Relaxed structures from a DFT study of these cases:
- the reaction Cu* + Cl* + HCOOH(g) → Cu(HCOO)* + HCl(g) at a top Cu atom (originally bonded to 3 Cl) on CuCl(110)
- the reaction Cu(HCOO)* → Cu vacancy + Cu(HCOO)(g) at a top Cu atom (originally bonded to 3 Cl) on CuCl(110)
- the reaction Cu* + Cl* → Cu vacancy + CuCl(g) at a top Cu atom (originally bonded to 3 Cl) on CuCl(110)
- the reaction Cu* + Cl* + HCOOH(g) → Cu vacancy + Cu(HCOO)(g) + HCl(g) at a top Cu atom (originally bonded to 3 Cl) on CuCl(110)
- the etch reaction CuCl(s) + HCOOH(g) → Cu(HCOO)(g) + HCl(g) of bulk CuCl (F-43m)
- a top Cu atom (originally bonded to 3 Cl) carrying 1 HCOO (the surface has 1 Cl fewer) on CuCl(110)

They can include metastable forms and reference structures, such as a clean host or a free molecule. Learned potentials proposed many of the starting structures, and made any amorphous part.

A slab (CCl39Cu40HO2), relaxed in r2SCAN+rVV10 with the first 32 atoms held:
83
Lattice="13.0353 0 0 -4.3451 12.2898 0 0 0 27.5" pbc="T T F"
Cl 12.092 0.632 6
Cl 7.573 3.756 6.148
Cl -0.889 9.803 6.06
Cl 0.627 3.82 6.333
Cl 3.107 6.953 6.313
Cl 5.099 0.715 6.448
Cl 9.608 7.147 6.45
Cl 5.309 10.296 6.463
Cu 8.016 5.711 7.099
Cu 1.366 5.764 7.077
Cu 10.294 0.225 7.222
Cu 11.758 2.483 7.181
Cu 5.871 2.699 7.224
Cu 3.611 8.974 7.188
Cu -2.691 9.455 7.328
Cu -1.094 11.67 7.266
Cu 2.145 3.43 7.918
Cu 6.045 8.844 7.964
Cu 6.531 0.424 8.143
Cu -1.965 7.074 8.071
Cl 1.945 0.923 8.221
Cl 4.275 4.064 8.2
Cu 4.342 6.754 8.201
Cu 12.612 0.35 8.257
Cu 8.169 3.28 8.26
Cl 10.572 4.003 8.264
Cu -0.366 9.421 8.283
Cl 8.449 10.142 8.255
Cl 1.986 10.181 8.281
Cl 8.697 0.835 8.622
Cl 6.624 6.789 8.587
Cl 0.17 7.002 8.607
Cu 11.839 2.857 9.727
Cu 3.283 8.999 9.699
Cu 5.401 2.876 9.782
Cu -1.171 12.158 9.807
Cu -3.221 9.319 9.86
Cl 1 3.752 10.055
Cl 5.412 9.875 10.149
Cl 5.348 0.649 10.248
Cl 9.858 6.956 10.176
Cl 3.265 6.824 10.284
Cl 11.938 0.682 10.387
Cl 7.57 3.78 10.375
Cl -1.068 9.932 10.402
Cu 5.489 12.114 10.552
Cu 1.123 5.938 10.716
Cu 7.862 6.037 10.765
Cl 2.194 0.783 11.837
Cl 4.42 3.668 11.896
Cl 11.037 3.868 11.92
Cl 2.186 9.885 11.93
Cl 8.628 9.943 11.961
Cu 2.152 3.642 12.069
Cl 8.415 0.613 12.158
Cl 6.332 6.963 12.2
Cl -0.173 7.054 12.241
Cu 6.264 9.383 12.193
Cu 10.54 6.258 12.265
Cu 8.886 4.136 12.425
Cu 3.857 5.722 12.433
Cu 0.196 0.218 12.537
Cu 0.056 9.612 12.6
Cu 1.359 11.863 12.558
Cu 5.416 11.528 13.223
Cu 7.471 2.269 13.284
Cu -0.68 2.552 13.309
Cu 1.454 5.8 13.259
Cu 8.206 6.458 13.269
Cu 9.709 8.536 13.265
Cu 3.901 9.306 13.259
Cu -1.104 11.846 13.47
O 5.829 1.135 13.697
Cl 11.636 0.57 14.012
Cl 3.171 7.13 14.001
Cl 1.051 3.73 14.063
Cl 7.554 4.204 14.238
Cl -1.483 9.804 14.167
Cl 5.742 9.696 14.436
C 4.909 1.561 14.492
Cl 10.037 6.726 14.506
O 3.808 1.032 14.647
H 5.158 2.466 15.06

A slab (CCl39Cu40HO2), relaxed in r2SCAN+rVV10 with the first 32 atoms held:
83
Lattice="13.0353 0 0 -4.3451 12.2898 0 0 0 27.5" pbc="T T F"
Cl 12.092 0.632 6
Cl 7.573 3.756 6.148
Cl -0.889 9.803 6.06
Cl 0.627 3.82 6.333
Cl 3.107 6.953 6.313
Cl 5.099 0.715 6.448
Cl 9.608 7.147 6.45
Cl 5.309 10.296 6.463
Cu 8.016 5.711 7.099
Cu 1.366 5.764 7.077
Cu 10.294 0.225 7.222
Cu 11.758 2.483 7.181
Cu 5.871 2.699 7.224
Cu 3.611 8.974 7.188
Cu -2.691 9.455 7.328
Cu -1.094 11.67 7.266
Cu 2.145 3.43 7.918
Cu 6.045 8.844 7.964
Cu 6.531 0.424 8.143
Cu -1.965 7.074 8.071
Cl 1.945 0.923 8.221
Cl 4.275 4.064 8.2
Cu 4.342 6.754 8.201
Cu 12.612 0.35 8.257
Cu 8.169 3.28 8.26
Cl 10.572 4.003 8.264
Cu -0.366 9.421 8.283
Cl 8.449 10.142 8.255
Cl 1.986 10.181 8.281
Cl 8.697 0.835 8.622
Cl 6.624 6.789 8.587
Cl 0.17 7.002 8.607
Cu 11.778 2.812 9.729
Cu 5.556 2.938 9.725
Cu 3.272 9.019 9.745
Cu -1.264 12.122 9.834
Cu -3.191 9.373 9.865
Cl 0.944 3.766 10.029
Cl 5.432 9.902 10.127
Cl 5.322 0.69 10.2
Cl 9.872 6.998 10.18
Cl 3.275 6.81 10.29
Cl 11.84 0.662 10.375
Cl 7.604 3.765 10.371
Cl -1.023 9.94 10.411
Cu 1.122 5.945 10.749
Cu 5.259 12.084 10.727
Cu 7.929 5.98 10.799
Cl 4.287 3.599 11.835
Cl 2.17 0.804 11.9
Cl 2.308 10.007 11.891
Cl 8.641 10.011 11.938
Cl 11.037 3.962 11.997
Cu 1.897 3.629 12.075
Cl 6.402 6.976 12.219
Cu 6.271 9.482 12.188
Cu 6.112 0.26 12.287
Cl 8.437 0.876 12.303
Cu 10.635 6.363 12.271
Cl -0.126 7.112 12.27
Cu 0.091 0.238 12.44
Cu 3.788 5.673 12.411
Cu 0.224 9.871 12.578
Cu 8.997 4.252 12.688
Cu 3.792 0.058 13.24
Cu 8.345 6.737 13.172
Cu -0.611 2.611 13.324
Cu 1.434 5.83 13.312
Cu 9.926 8.783 13.273
Cu 3.923 9.314 13.251
Cu 5.318 11.593 13.253
Cu 5.108 2.291 13.517
O 7.387 3.827 13.519
Cl 11.638 0.653 14.017
Cl 3.223 7.125 13.98
Cl -1.38 10.169 14.027
Cl 1.105 3.765 14.179
Cl 5.759 9.759 14.425
Cl 5.6 0.369 14.526
C 6.686 4.291 14.479
Cl 10.038 6.92 14.521
O 5.577 3.831 14.783
H 7.088 5.138 15.063

A slab (CCl39Cu40HO2), relaxed in r2SCAN+rVV10 with the first 32 atoms held:
83
Lattice="13.0353 0 0 -4.3451 12.2898 0 0 0 27.5" pbc="T T F"
Cl 12.092 0.632 6
Cl 7.573 3.756 6.148
Cl -0.889 9.803 6.06
Cl 0.627 3.82 6.333
Cl 3.107 6.953 6.313
Cl 5.099 0.715 6.448
Cl 9.608 7.147 6.45
Cl 5.309 10.296 6.463
Cu 8.016 5.711 7.099
Cu 1.366 5.764 7.077
Cu 10.294 0.225 7.222
Cu 11.758 2.483 7.181
Cu 5.871 2.699 7.224
Cu 3.611 8.974 7.188
Cu -2.691 9.455 7.328
Cu -1.094 11.67 7.266
Cu 2.145 3.43 7.918
Cu 6.045 8.844 7.964
Cu 6.531 0.424 8.143
Cu -1.965 7.074 8.071
Cl 1.945 0.923 8.221
Cl 4.275 4.064 8.2
Cu 4.342 6.754 8.201
Cu 12.612 0.35 8.257
Cu 8.169 3.28 8.26
Cl 10.572 4.003 8.264
Cu -0.366 9.421 8.283
Cl 8.449 10.142 8.255
Cl 1.986 10.181 8.281
Cl 8.697 0.835 8.622
Cl 6.624 6.789 8.587
Cl 0.17 7.002 8.607
Cu 11.713 2.754 9.741
Cu 5.502 2.884 9.734
Cu 3.319 9.03 9.697
Cu -1.158 12.141 9.794
Cu -3.241 9.311 9.88
Cl 0.952 3.73 10.017
Cl 5.349 0.688 10.238
Cl 9.867 6.93 10.162
Cl 5.409 9.932 10.161
Cl 7.559 3.876 10.347
Cl 3.231 6.857 10.275
Cl 11.893 0.607 10.395
Cl -1.073 9.927 10.397
Cu 1.088 5.911 10.71
Cu 5.291 12.144 10.735
Cu 7.823 6.189 10.783
Cl 4.25 3.773 11.8
Cl 2.277 0.777 11.876
Cl 10.942 3.813 11.929
Cl 8.619 9.855 11.981
Cl 2.171 10.051 11.963
Cu 1.731 3.56 12.095
Cu 10.502 6.162 12.219
Cl -0.148 7.027 12.243
Cu 6.257 9.528 12.222
Cl 8.47 0.973 12.294
Cl 6.316 6.966 12.279
Cu 8.7 3.519 12.388
Cu 3.973 5.894 12.427
Cu 0.225 0.432 12.507
Cu 0.075 9.615 12.628
Cu 1.312 11.995 12.6
Cu 6.015 3.233 13.03
Cu 1.544 5.856 13.246
Cu 9.622 8.342 13.234
Cu -0.549 2.76 13.282
Cu 8.174 6.15 13.275
Cu 3.885 9.458 13.27
Cu 5.392 11.726 13.254
Cu -1.166 11.726 13.469
O 5.504 1.296 13.668
Cl 11.72 0.739 14.014
Cl 3.198 7.247 14.007
Cl -1.54 9.656 14.128
Cl 1.19 3.824 14.232
Cl 7.605 4.037 14.281
Cl 5.722 9.875 14.433
Cl 10.051 6.544 14.456
C 4.728 1.381 14.696
O 3.786 0.628 14.946
H 4.947 2.214 15.38

A slab (CCl39Cu40HO2), relaxed in r2SCAN+rVV10 with the first 32 atoms held:
83
Lattice="13.0353 0 0 -4.3451 12.2898 0 0 0 27.5" pbc="T T F"
Cl 12.092 0.632 6
Cl 7.573 3.756 6.148
Cl -0.889 9.803 6.06
Cl 0.627 3.82 6.333
Cl 3.107 6.953 6.313
Cl 5.099 0.715 6.448
Cl 9.608 7.147 6.45
Cl 5.309 10.296 6.463
Cu 8.016 5.711 7.099
Cu 1.366 5.764 7.077
Cu 10.294 0.225 7.222
Cu 11.758 2.483 7.181
Cu 5.871 2.699 7.224
Cu 3.611 8.974 7.188
Cu -2.691 9.455 7.328
Cu -1.094 11.67 7.266
Cu 2.145 3.43 7.918
Cu 6.045 8.844 7.964
Cu 6.531 0.424 8.143
Cu -1.965 7.074 8.071
Cl 1.945 0.923 8.221
Cl 4.275 4.064 8.2
Cu 4.342 6.754 8.201
Cu 12.612 0.35 8.257
Cu 8.169 3.28 8.26
Cl 10.572 4.003 8.264
Cu -0.366 9.421 8.283
Cl 8.449 10.142 8.255
Cl 1.986 10.181 8.281
Cl 8.697 0.835 8.622
Cl 6.624 6.789 8.587
Cl 0.17 7.002 8.607
Cu 11.766 2.787 9.714
Cu 5.614 2.922 9.708
Cu 3.29 8.981 9.7
Cu -3.159 9.397 9.848
Cu -1.192 12.166 9.834
Cl 0.918 3.781 9.994
Cl 5.428 9.916 10.124
Cl 5.342 0.698 10.222
Cl 9.888 7.015 10.19
Cl 3.285 6.815 10.314
Cl 11.817 0.648 10.369
Cl 7.635 3.771 10.406
Cl -1.005 9.954 10.419
Cu 1.128 5.955 10.729
Cu 5.25 12.103 10.749
Cu 7.926 6.003 10.756
Cl 4.128 3.673 11.65
Cl 2.152 0.83 11.865
Cl 2.353 9.981 11.907
Cl 8.663 10.046 11.929
Cl 11.126 3.978 11.953
Cu 1.704 3.512 12.077
Cl 6.408 6.99 12.201
Cu 6.31 9.513 12.167
Cl 8.39 0.826 12.341
Cu 10.683 6.408 12.27
Cl -0.068 7.114 12.294
Cu 0.09 0.308 12.446
Cu 1.743 12.192 12.385
Cu 3.989 5.672 12.599
Cu 0.266 9.86 12.597
Cu 9.135 4.262 12.694
Cu 8.359 6.725 13.142
Cu -0.527 2.657 13.308
Cu 1.542 5.811 13.268
Cu 9.891 8.777 13.255
Cu 3.996 9.321 13.273
Cu 5.344 11.601 13.269
Cu -0.684 12.108 13.285
Cu 5.019 3.549 13.616
O 7.538 4.119 13.632
Cl 11.642 0.719 14.018
Cl 3.261 7.168 14.033
Cl 5.248 1.14 14.07
Cl -1.359 10.094 14.068
Cl 1.186 3.786 14.233
Cl 5.849 9.778 14.424
Cl 10.046 6.931 14.517
C 7.153 4.323 14.831
O 5.967 4.167 15.175
H 7.885 4.65 15.582
